Simulation summary

## VMo4Si3 (I4/mcm), (101) surface, 6.4 Å film
HSE06 hybrid DFT results
remark: doubtful: it includes the strain energy of another functional's geometry
surface formation energy: 2.6 J m⁻²

## Pb3S2Se (Immm), (100) surface, 10.5 Å film
DFT (PBEsol) results
surface formation energy: 0.5 J m⁻²

## C54 Al2Ru(010), slab thickness = 6.0 Å
DFT-LDA results
remark: doubtful: it includes the strain energy of another functional's geometry
surface formation energy: 2.6 J m⁻²

## RhCo4 (R-3m), (10-11) surface, 4.4 Å film
PET-OMat-S (machine-learned potential) results
surface formation energy: 2.4 J m⁻²

## Rb3LuF6 (C2/m), (010) surface, 13.1 Å film
DFT (PBEsol) results
surface formation energy: 0.2 J m⁻²

## GaMoO3(001) (C2/c, no. 15), slab thickness = 7.8 Å
r²SCAN+D3(BJ)-ATM results
remark: not the ground state; doubtful: it includes the strain energy of another functional's geometry
surface formation energy: 1.3 J m⁻²

## K2MnI5 (I4mm), (100) surface, 8.3 Å film
HSE06 hybrid DFT results
surface formation energy: 0.1 J m⁻²

## Hf2Au3 (P4/nmm), (100) surface, 7.0 Å film
HSE06 hybrid DFT results
remark: doubtful: it includes the strain energy of another functional's geometry
surface formation energy: 2.0 J m⁻²

## AsF6In(11-20) (R-3, no. 148), slab thickness = 3.8 Å
HSE06 hybrid DFT results
surface formation energy: 0.1 J m⁻²

## Y4HfRh5 (P4/mmm), (110) surface, 9.4 Å film
vdW-DF3-opt1 results
remark: doubtful: it includes the strain energy of another functional's geometry
surface formation energy: 1.5 J m⁻²

## cadmium metastannate(11-20) (R3c, no. 161), slab thickness = 11.1 Å
PBEsol+D3 results
remark: doubtful: it includes the strain energy of another functional's geometry
surface formation energy: 1.6 J m⁻²

## Bi2CuY(100) (P4/nmm, no. 129), slab thickness = 6.7 Å
DFT (PBEsol) results
surface formation energy: 0.8 J m⁻²